DFT results

compound; space group; case; functional; remark; distance from the Sn atom to its nearest neighbour, Ge (charge +4) [Å]; displacement of the Sn atom from the lattice site (charge +4) [Å]; distance from the Sn atom to its nearest neighbour, Ge (charge +1) [Å]; displacement of the Sn atom from the lattice site (charge +1) [Å]; distance from the Sn atom to its nearest neighbour, Ge (charge 0) [Å]; displacement of the Sn atom from the lattice site (charge 0) [Å]
triclinic ordered GeSe0.25S0.75; P-1; Sn dopant on a Se site (Sn_Se), an ordered alloy; r2SCAN+rVV10; this charge state isn't settled; 2.73; 1.74; 2.71; 0.41; 2.67; 0.21